Computed values

At the DFT-r2SCAN level, Zr10Ga3Sb3 in P-62m shows a shear modulus G of 64 GPa and an elastic modulus (E) of 162 GPa.

At the DFT-r2SCAN level, the Mn-Al compound Mn2Al5 in No. 194 shows a shear modulus G of 74 GPa and an elastic modulus (E) of 180 GPa.